Task: estimate the DFT (PBEsol) result for Cu diffusion along the Σ3(111)[1-10] symmetric tilt GB in fcc Rh (remark: the same calculation in r2SCAN missed its lab check).
Answer: energy barrier for migration along [1-10] of the pair formed by Cu on a Rh site and a Rh vacancy 1.60 eV and energy barrier for migration along [11-2] of the pair formed by Cu on a Rh site and a Rh vacancy 1.60 eV